- PtPd2 intermetallic (P-3m1), +2% isotropic strain within the (0001) plane: hybrid DFT (HSE06) electronic density of states near the Fermi level (within about 0.2 eV) 1.170 states/eV per atom, avg. Fermi velocity v_F 4.088 10⁵ m/s, E_strained − E_unstrained 8.386 meV per atom, average in-plane stress (tensile positive) 4.624 GPa
- GaAl3SbAs3 (P3m1): HISS+SOC calculated direct band gap 0.806 eV